EuHfO3 (space group Imma, no. 74) by DFT (r2SCAN) -> formation energy per atom -3.6 eV/atom
ScCrB4 (space group Cmmm, no. 65) by DFT (r2SCAN) -> formation energy per atom -0.7 eV/atom
Ti2OsIr (space group Fm-3m), no spin by DFT (r2SCAN) -> formation energy per atom -0.8 eV/atom
silver sulfide (Ag2S) (space group Cmcm, no. 63) by r²SCAN+D4 -> formation energy per atom -0.1 eV/atom [experiment: Ag2S (rhombic, P21/c): formation enthalpy -0.111 eV/atom (298 K)]
BaPbAu2Cl4F2 (space group Cmm2, no. 35) by DFT (r2SCAN) -> formation energy per atom -1.8 eV/atom
NpMn2 (space group Fd-3m, no. 227) by DFT (r2SCAN) -> formation energy per atom 0.0 eV/atom
potassium hexafluororhenate(IV) (K2ReF6) (space group Fm-3m, no. 225) by DFT (r2SCAN) -> formation energy per atom -2.7 eV/atom
CrNbCl2F4 (space group C2/c, no. 15) by r²SCAN+U -> formation energy per atom -2.5 eV/atom
Bi2Cu3Te3I3 (space group P31m, no. 157) by r²SCAN+D4 -> formation energy per atom -0.2 eV/atom
Rh2Sn (space group P63/mmc) by DFT (r2SCAN) -> formation energy per atom -0.3 eV/atom
MnFe2TiS4 (space group P-42m) by DFT (r2SCAN) -> formation energy per atom -0.9 eV/atom
In2CrAsTe3 (space group R3m, no. 160) by r²SCAN+rVV10 -> formation energy per atom -0.4 eV/atom